HSE06 on r2SCAN+rVV10 geometries gives an unsupported (001) nanosheet comprising 6 cationic layers of m-Hf0.5Zr0.5O2 (P21/c) (clean slab, biaxial strain ε = -1.5%, Hf planes alternating with Zr planes) (remark: not checked against measurements; the k-mesh can miss a band edge) an electron affinity (from the bulk band edge, face with the higher vacuum level) of 3.16 eV and an electron affinity (from the bulk band edge, face with the lower vacuum level) of 3.05 eV. r2SCAN+rVV10 gives a free-standing (100) slab of antipolar orthorhombic (Pbca) ZrO2 with 6 cation layers (-1.5% biaxially strained bare slab, indexed to a 10.1 × 5.3 × 5.1 Å cell) (remark: not checked against measurements; the k-mesh can miss a band edge) an electron affinity (from the bulk band edge, mean of both faces) of 3.27 eV. r2SCAN+rVV10 gives a freestanding (001)-oriented nonpolar Pbcn HfO2 thin film with a thickness of 6 cation layers (indexed with a = 4.9 Å, b = 5.7 Å, c = 5.2 Å, coverage of 2 H2O per 28 Å² on each surface) (remark: not checked against measurements; sensitive to the arrangement of H; the k-mesh can miss a band edge) an electron affinity (from the bulk band edge, mean of both faces) of 1.74 eV.